Computed values

DFT (r2SCAN) gives monoclinic lanthanum palladium germanide (La3Pd7Ge4) in C2/m, No. 12 an interband ε_2 at 0.5 eV of 73, an interband ε_2 at 0.75 eV of 45, an interband ε_2 at 1 eV of 30, an interband ε_2 at 1.25 eV of 23, an interband ε_2 at 1.5 eV of 21 and an interband ε_2 at 2 eV of 18.
DFT (r2SCAN) predicts that BaRh2GaP in I4mm has a C11 of 167 GPa, a C12 of 72.0 GPa, a C13 of 47.1 GPa, a C33 of 71.1 GPa, a C44 of 42.0 GPa and a C66 of 79.3 GPa.